Computed values

With r2SCAN, we obtain for a vacancy on the Sn sublattice paired with Nb incorporated on the Sn sublattice in rutile stannic oxide [P4₂/mnm, no. 136] (charge -3) (remark: such values missed their lab check, which had only other elements) an initial-state Sn 3d core-level binding-energy shift relative to the perfect crystal, averaged over 2 atoms 4.5 Å from the defect center of -1.08 eV, an initial-state ΔE_B(Sn 3d), defective minus perfect crystal, for a single atom 4.6 Å from the defect centre (lower signed value of 2 site types there) of -1.65 eV, an initial-state Sn 3d core-level binding energy shift relative to the pristine crystal for an atom 4.6 Å from the defect center (higher value of 2 inequivalent site types at that distance) of -1.13 eV and a Sn 3d E_B(defective) − E_B(pristine) in the initial-state picture for an atom 4.9 Å from the defect centre of -0.81 eV.